First-principles data

## Sc6As2SeS (#6)
AM05 results
remark: doubtful: it includes the strain energy of another functional's geometry
formation energy referenced to the P21/m phases of Sc3AsSe and Sc3AsS: 4.797 meV/atom